DFT results

According to r2SCAN+rVV10, orthorhombic HfAuBa2Te5 [Cmc2_1] has a mean net atomic charge of Ba from Bader analysis of 1.39 e, a mean net atomic charge of Au from Bader analysis of -0.39 e, a mean net atomic charge of Hf from Bader analysis of 1.87 e and a mean net atomic charge of Te from Bader analysis of -0.85 e.
According to r2SCAN, tetragonal NiHfP2 [P4/nmm] has a mean net atomic charge of Hf from Bader analysis of 1.81 e, a mean net atomic charge of Ni from Bader analysis of 0.00 e and a mean net atomic charge of P from Bader analysis of -0.90 e.
At the r2SCAN level, Hf2NbIn [P4/mmm] shows a mean net atomic charge of Hf from Bader analysis of 0.78 e, a mean net atomic charge of Nb from Bader analysis of -0.57 e and a mean net atomic charge of In from Bader analysis of -0.99 e.
At the r2SCAN level, tetragonal MgScLa2 [P4mm] shows a mean net atomic charge of La from Bader analysis of 0.19 e, a mean net atomic charge of Sc from Bader analysis of 0.34 e and a mean net atomic charge of Mg from Bader analysis of -0.72 e.
According to r2SCAN, monoclinic ScYLa2S4 [P2/m] has a mean net atomic charge of La from Bader analysis of 1.45 e, a mean net atomic charge of Y from Bader analysis of 1.82 e, a mean net atomic charge of Sc from Bader analysis of 1.69 e and a mean net atomic charge of S from Bader analysis of -1.60 e.
According to r2SCAN, monoclinic ReTl2KF8 [P2/m] has a mean net atomic charge of K from Bader analysis of 0.92 e, a mean net atomic charge of Tl from Bader analysis of 0.86 e, a mean net atomic charge of Re from Bader analysis of 2.91 e and a mean net atomic charge of F from Bader analysis of -0.69 e.
According to r2SCAN+U, SrCa7Mn7TiO24 [R3m] has a mean net atomic charge of Sr from Bader analysis of 1.62 e, a mean net atomic charge of Ca from Bader analysis of 1.63 e, a mean net atomic charge of Mn from Bader analysis of 2.05 e, a mean net atomic charge of Ti from Bader analysis of 2.37 e and a mean net atomic charge of O from Bader analysis of -1.24 e.
At the r2SCAN level, Cu4ZnFeGe2S8 [Amm2] shows a mean net atomic charge of Cu from Bader analysis of 0.55 e, a mean net atomic charge of Zn from Bader analysis of 0.96 e, a mean net atomic charge of Fe from Bader analysis of 1.05 e, a mean net atomic charge of Ge from Bader analysis of 1.34 e and a mean net atomic charge of S from Bader analysis of -0.86 e.
At the r2SCAN level, monoclinic TiZrSc2P4 [P2/m] shows a mean net atomic charge of Sc from Bader analysis of 1.66 e, a mean net atomic charge of Zr from Bader analysis of 1.81 e, a mean net atomic charge of Ti from Bader analysis of 1.59 e and a mean net atomic charge of P from Bader analysis of -1.68 e.
According to r2SCAN+rVV10, monoclinic SbTeAt [C2/m] has a mean net atomic charge of Sb from Bader analysis of 0.65 e, a mean net atomic charge of Te from Bader analysis of -0.29 e and a mean net atomic charge of At from Bader analysis of -0.36 e.
At the r2SCAN level, hexagonal CuMg14Y [P-6m2] shows a mean net atomic charge of Cu from Bader analysis of -2.16 e.
According to r2SCAN, Y2Al2Ge [Cmcm] has a mean net atomic charge of Y from Bader analysis of 1.54 e and a mean net atomic charge of Ge from Bader analysis of -2.38 e.